Simulation summary

According to r2SCAN meta-GGA, boron dissolved at low concentration in Zr5C4 (R-3m) has a heat of solution of B of -1.26 eV, a heat of solution of B at saturation of 0.23 eV and a change of volume by one atom of B of 3.0 Å³.

At the r2SCAN meta-GGA level, boron dissolved at low concentration in Zr4C3 (C2/m) shows a heat of solution of B of -1.27 eV, a heat of solution of B at saturation of 0.21 eV and a change of volume by one atom of B of 3.6 Å³.